Simulation summary

| formula | symmetry | theory | result |
|---|---|---|---|
| potassium cerium yttrium sulfide (K₄CeY₃S₈) | R3̄m | r2SCAN+rVV10 | energy above the ground-state hull 5 meV atom⁻¹; atomization energy per atom 5.04 eV/atom; calculated density 3.26 g/cm³ |
| calcium lead sulfide (CaPb₂S₃) | Immm | r2SCAN+rVV10 | calculated band gap 1.47 eV |
| PuIBrF | R3m | r2SCAN+rVV10 shifted to the HSE06 gap | long-wavelength limit of the optical refractive index n∞ 1.99; optical dielectric constant 3.96; n(589 nm) 2.06; Δn(λ → ∞) 0.017; double refraction for 589 nm light 0.026; photon energy at which the direct absorption coefficient reaches 1 μm⁻¹ 2.69 eV |
| Hf-Ti-In compound Hf₂TiIn | P4/mmm | r²SCAN | reflectance dip wavelength 510 nm; dip reflectance 45 % |
| Sr2CuSbP | Cmc21 | r2SCAN+rVV10 | main component Vzz of the EFG tensor at Cu 6.22 ×10²¹ V/m²; ηQ(Cu) 0.88; unsigned quadrupole coupling constant (QCC) of Cu 33.1 MHz; Cu NQR frequency ν_NQR (highest line) 18.5 MHz; main component Vzz of the EFG tensor at Sb 27.0 ×10²¹ V/m²; ηQ(Sb) 0.50 |
| Mn8O10Cl3 | P1 | r2SCAN+U | maximum sphere-projected spin moment 4.53 Bohr magnetons |
| V3WFe2 | Cmmm | r²SCAN | elastic shear modulus 94.8 GPa; elastic modulus (E) 238 GPa; Poisson's coefficient ν 0.25; calculated density 9.35 g/cm³; incompressibility K 161 GPa; universal anisotropy index A^U 0.07 |
| Sc-Cu-Ga compound Sc₄Cu₃Ga₁₆ | P4/mmm | r²SCAN | average net Bader charge per Sc atom 1.46 e; average net Bader charge per Cu atom -0.36 e; average net Bader charge per Ga atom -0.30 e |